* 4H-SiC, interstitial Cl: DD-RSH-CAM d_min(Cl–C), q = +1 1.67 Å, d_min(Cl–C), q = 0 1.68 Å, d_min(Cl–C), q = -1 1.69 Å